formula; case; method; remark; isotropic ¹H hyperfine coupling [MHz]; principal ¹H hyperfine value (smallest in size) [MHz]; principal ¹H hyperfine value (middle in size) [MHz]; principal ¹H hyperfine value (largest in size) [MHz]
In-Ga-O in the amorphous phase (In:Ga at. ratio 1:5); "H atom (nearest O at 0.982 and 2.42 Å; its O has Ga at 1.92 Å (which has 3 O), In at 2.13 Å (6 O)) at an O vacancy with one H 3.1 Å away (charge 0; as a hydroxyl; the missing O was bonded to 1 In and 2 Ga; the metals nearest to the vacant site are Ga at 1.5 Å, Ga at 1.5 Å, Ga at 3.0 Å, In at 3.0 Å and In at 3.4 Å)"; r²SCAN; "not checked against measurements; a learned potential made the glass; this form is never the stable one in HSE06"; -24; 19.8; -42.6; -49.3
low-density amorphous structure of InGaZnO4 at 5.24 grams per cubic centimetre; "H atom (neighbours Ga at 1.62 Å (which has 3 O), Zn at 1.81 Å (3 O); nearest O at 2.68 and 2.83 Å) at an O vacancy holding one H (charge 0; as H on metal; the missing O was bonded to 2 Ga and 1 Zn; nearest metals Zn at 1.8 Å, Ga at 2.0 Å, Ga at 2.8 Å, Ga at 3.7 Å and Ga at 4.0 Å)"; HSE06 on r2SCAN geometries; "not checked against measurements; a learned potential made the glass; this form is never the stable one in HSE06"; 5.2; 4.1; 4.3; 7.1
amorphous multicomponent oxide with In, Ga and Zn cations in a mole ratio of 2:3:1; "H atom (neighbours Ga at 1.82 Å (which has 4 O), In at 1.87 Å (5 O); nearest O at 2.50 and 2.65 Å) at an O vacancy holding one H (charge 0; as H on metal; the missing O was bonded to 1 In and 2 Ga; nearest metals Ga at 1.7 Å, In at 2.2 Å, Ga at 2.4 Å, Ga at 3.4 Å and Ga at 3.8 Å)"; HSE06 on r2SCAN geometries; "not checked against measurements; a learned potential made the glass; this form is never the stable one in HSE06"; 15.7; 14.6; 14.9; 17.5